DFT results

PET-OMat-S (machine-learned potential) predicts that Co4Si3Ge [Cm] has a bulk modulus of 172 GPa.
SevenNet-l3i5+D3(BJ) (machine-learned potential) gives tetragonal Ag₂AlGaS₄ [I4̄] a bulk modulus of 70 GPa.
r2SCAN predicts that orthorhombic GdCuO₃ [Pnma] has a bulk modulus of 132 GPa.
SevenNet-0 (machine-learned potential) predicts that monoclinic VCo₃Ni₂ [C2/m] (remark: doubtful: it relaxed to a cell whose proportions differ from the given one's by over 8%) has a bulk modulus of 164 GPa.
PET-MAD-S 1.6 (machine-learned potential) gives monoclinic Sr₃Au₂In₇ [C2/m] a bulk modulus of 47 GPa.
MEAM (force field) gives Ag3Cu7 [P4mm] a bulk modulus of 135 GPa.
SevenNet-l3i5 (machine-learned potential) predicts that orthorhombic InGa₄Sb₅ [Imm2] has a bulk modulus of 27 GPa.
PBEsol predicts that orthorhombic Mg₂AgPd₃Zn₂ [Fmmm] has a bulk modulus of 122 GPa.
MACE-MPA-0 (machine-learned potential) predicts that monoclinic Ca₂ZrSnN₄ [P2/m] has a bulk modulus of 149 GPa.
PET-OMAD-S (machine-learned potential) gives orthorhombic Ba₄SeSTe₂ [Pmm2] a bulk modulus of 35 GPa.
PBEsol gives trigonal TiTaN [P3m1] a bulk modulus of 247 GPa.
PET-OMat-S (machine-learned potential) predicts that orthorhombic Mg₄Hf₄Sb₃As [Amm2] has a bulk modulus of 67 GPa.
PBEsol gives tetragonal NbPd₇ [I4/mmm] a bulk modulus of 211 GPa.
SevenNet-l3i5 (machine-learned potential) gives cubic Ir₇Ga [Fm3̄m] a bulk modulus of 335 GPa.
PET-MAD-S 1.6 (machine-learned potential) gives trigonal BaYPd₂Ga₂ [P3̄m1] a bulk modulus of 63 GPa.
PBEsol predicts that tetragonal Pt₄Ni₃Ga [I4/mmm] has a bulk modulus of 242 GPa.
As measured, CdSe (P63mc) has a bulk modulus of 55 GPa. PBEsol predicts that wurtzite CdSe has a bulk modulus of 52 GPa.
PET-OMat-S (machine-learned potential) gives monoclinic Ag₅CuAu [P2/m] a bulk modulus of 97 GPa.
r2SCAN predicts that monoclinic CaAsP [Pm] (remark: doubtful: the cells may differ in a second way, such as a distortion that only some of them made, so their differences needn't come from the stated change) has a bulk modulus of 54 GPa.
PBEsol predicts that tetragonal TiNi₂Al₅ [I4/mmm] has a bulk modulus of 132 GPa.
r2SCAN gives tetragonal W₂S₅O [I4/mmm] a bulk modulus of 117 GPa.
PBEsol gives tetragonal MgLi₂SiS₄ [I4̄2m] a bulk modulus of 46 GPa.
PET-MAD-S 1.6 (machine-learned potential) gives Cu4Cd2Si2Te3Se5 [Cm] a bulk modulus of 51 GPa.
HSE06 predicts that La8Sb5S3 [R-3m] has a bulk modulus of 64 GPa.